r²SCAN predicts that NASICON-type magnesium titanium phosphate has a first-neighbor distance r(P–O) of 1.51 Å, a first-neighbor distance r(Ti–O) of 1.86 Å and a first-neighbor distance r(Mg–O) of 2.15 Å.
r²SCAN+U shifted to the HSE06 gap predicts that GdNiO2 (space group C2/m) has a n(589 nm) nearly ⊥ ab of 2.14, a refractive index at 589 nm for light polarized at 9° to a of 2.31 and a RI at 589 nm (along b) of 2.53.
r²SCAN predicts that LiLaGe2 (space group Pnma) has a heat of formation of -0.78 eV per atom.
r²SCAN predicts that Ba3ZnAl4 (space group Pmmn) has a R(450 nm) of 49 %, a R(550 nm) of 52 %, a R(633 nm) of 51 % and a R(650 nm) of 52 %.
r²SCAN+rVV10 predicts that C10H10Cl4N6Zn (space group Cmc2_1) has a distance to the convex hull of 205 meV/atom, an E_coh of 4.65 eV per atom and a mass density of 1.77 g/cm^3.
r²SCAN gives HfRhPdSn (space group F-43m) an average volume per atom of 17.2 A^3/atom.
r²SCAN predicts that NbCrSi4 (space group C2/m) has an absorptive part of the interband relative permittivity at 0.5 eV of 20, an absorptive part of the interband relative permittivity at 0.75 eV of 16, an absorptive part of the interband relative permittivity at 1 eV of 14, an absorptive part of the interband relative permittivity at 1.25 eV of 13, an absorptive part of the interband relative permittivity at 1.5 eV of 14 and an absorptive part of the interband relative permittivity at 2 eV of 16.
r²SCAN gives La3PdZn2 (space group P4/mmm) a first-neighbor distance r(La–Pd) of 3.19 Å and a first-neighbor distance r(La–Zn) of 3.22 Å.